Calculated properties

Mn2CoSn (space group #216); r2SCAN; V/N: 14.9 Å³/atom
AsSe3S2F (space group #1); BEEF-vdW (remark: doubtful: it relaxed to a cell whose proportions differ from the given one's by over 8%); me*: 1.11 m₀
Ru4Zn2SnGe (space group P4/mmm), on the lattice of Ru4Zn2GaGe; r2SCAN; near-Fermi-level density of states (DOS, window half-width ≈ 0.2 eV): 0.896 states/eV per atom
CdAlInO4 (space group #74); LDA; enthalpy of mixing ΔH_mix from the Fd-3m end members CdAl2O4 and CdIn2O4: 30.14 meV/atom
La2ZrTaGe2 (space group #71); r2SCAN (remark: without LO-TO splitting); maximum zone-center phonon frequency (no LO-TO splitting): 207 cm⁻¹
La2Ga2Te3Se (space group Pm); r2SCAN; hole effective mass mh* harmonically averaged over directions: 0.322 m₀; highest Γ-point phonon frequency of the simulation cell: 193.6 cm⁻¹; enthalpy of mixing ΔH_mix from the Pmc21 end members LaGaSe2 and LaGaTe2: 3.155 meV/atom
FeNi4 (space group #71); MACE-MPA-0 (machine-learned potential); V/N: 11.1 Å³/atom
Ag2FeInO4 (space group #12); r2SCAN; net spin moment: 0.00 Bohr magnetons per atom
cubic perovskite BaMoO3 (space group #221); MACE-MPA-0 (machine-learned potential); lowest zone-centre optic mode frequency (negative when imaginary): 106.8 cm⁻¹
InGa2AlN2As2 (space group #6); r2SCAN+SOC; near-Fermi-level density of states (DOS, window half-width ≈ 0.2 eV): 0.120 states/eV per atom
TiNbNi2Zn2 (space group #164); optB88-vdW (remark: doubtful: it includes the strain energy of another functional's geometry); enthalpy of formation: -0.29 eV/atom
Ti5Ga (space group #65); PBEsol; near-Fermi-level density of states (DOS, window half-width ≈ 0.2 eV): 1.257 states/eV per atom; Voigt–Reuss–Hill shear modulus: 47.45 GPa; E_Hill: 126.0 GPa; Hill-averaged Poisson ratio: 0.328; longitudinal sound velocity vl (polycrystalline): 5.894 km s⁻¹; transverse acoustic velocity vT in polycrystalline form: 2.983 km s⁻¹